crystal	system	method	remark	tensile (+) or compressive (−) surface stress along the cell's 5.08 Å axis [N/m]	surface stress ⊥ 5.08 Å cell edge (+ tensile, − compressive) [N/m]	magnitude of the shear component of the surface stress along the 5.08 Å axis [N/m]
vacuum-separated ZrO2 (112) slab containing 8 cation planes and constructed from the tetragonal structure (space group P42/nmc)	top and bottom surfaces each with 1 HF added per 37 Å², Miller indices of the 3.6 × 3.6 × 5.2 Å cell	r2SCAN+rVV10	not checked against measurements; it may have no barrier to the lower form; only metastable	-1.68	2.58	0.01